Calculated properties

| formula | system | theory | remark | result |
|---|---|---|---|---|
| p(2×2) asymmetric-dimer phase of bare Ge(100) | band of the Mo-Ge stretch of Ge bonded to three Ge and Mo (mixed with the motion of the slab's own bonds; one mode per cell) at the reacting site after the step MoO2Cl* → MoO2* + Cl* (earlier: MoO2Cl2 dissociates at its bond to Cl), 1.3 nm² cell | PBEsol | the product may have lower forms | mean bond length ⟨r⟩ of the stretching bonds 2.431 Å |
| α-cristobalite SiO2(101) with 4.9 single silanols per nm² | band of the C-C stretch of CH bonded to two C and Ir (mixed with the scissor of CH2 bonded to two C; bend of CH bonded to two C and Ir; one mode per cell) at the reacting site after the step O-H* + Ir(MeCp)(chd) → O-Ir(chd)* + MeCpH (chd = 1,3-cyclohexadiene), 1.6 nm² cell | rev-vdW-DF2 | the product may have lower forms | mean bond length ⟨r⟩ of the stretching bonds 1.428 Å |
| (0001) face of beta-Si$_{3}$N$_{4}$ carrying 6.0 NH$_{2}$ sites and 6.0 NH sites per nm² | band of the Hf-N stretch of NH bonded to Hf and N (mixed with the rock of NH2 bonded to Hf and Si; one mode per cell) at the reacting site after the step N-HfCl3* + N2H4 → N-HfCl2(NHNH2)* + HCl (earlier: HfCl4 binds at N-H and loses Cl as HCl), 1.5 nm² cell | r²SCAN+rVV10 | the product may have lower forms | mean bond length ⟨r⟩ of the stretching bonds 2.138 Å; axial component of the bond's Cartesian interatomic force constant 10.3 eV/Å² |
| amorphous InGaZnO$_{4}$ surface model (OH coverage = 6.9 nm⁻²) | band of the antisymmetric C-H stretch of CH3 bonded to Ga (4 modes per cell) at the reacting site before the step O-GaMe2* + H2O → O-GaMe(OH)* + CH4 (earlier: GaMe3 binds at O-H and loses Me as CH4), 1.2 nm² cell | r²SCAN+rVV10 | one small patch, and a learned potential made the glass | mean bond length ⟨r⟩ of the stretching bonds 1.093 Å; axial component of the bond's Cartesian interatomic force constant 30.2 eV/Å² |
| α-Al$_{2}$O$_{3}$(0001) (hydroxylated, bridging OH: 15.3 nm⁻²) | band of the C-C stretch of CH2 bonded to C and Ru (mixed with the umbrella of CH3 bonded to C; scissor of CH2 bonded to C and Ru; the higher in wavenumber of 2 such; one mode per cell) at the reacting site after the step Ru(dmbd)(CO)3 → Ru(dmbd)(CO)2* + CO (dmbd = 2,3-dimethylbutadiene), 1.4 nm² cell | PBEsol | the product may have lower forms | mean bond length ⟨r⟩ of the stretching bonds 1.440 Å |
| Si(100)-(2×1) surface made up of H–Si–Si–OH dimers with all OH groups on one side of the row | band of the O-H stretch of hydrogen-bonded OH bonded to Si (one mode per cell) at the reacting site before the step O-H* + O-MoO2Cl* → (O)2MoO2* + HCl (earlier: MoO2Cl2 binds at O-H and loses Cl as HCl), 1.2 nm² cell | PBEsol | another conformer than in r2SCAN+rVV10 | mean bond length ⟨r⟩ of the stretching bonds 0.995 Å |
| amorphous HfO$_{2}$ surface model (OH coverage = 6.7 nm⁻²) | band of the O-H stretch of hydrogen-bonded OH bonded to two Hf (one mode per cell) at the reacting site before the step O-H* + SiMe3(NMe2) → O-SiMe3* + HNMe2, 1.2 nm² cell | r²SCAN+rVV10 | one small patch, and a learned potential made the glass | mean bond length ⟨r⟩ of the stretching bonds 0.978 Å; axial component of the bond's Cartesian interatomic force constant 43.0 eV/Å²; H···O H-bond distance 2.18 Å |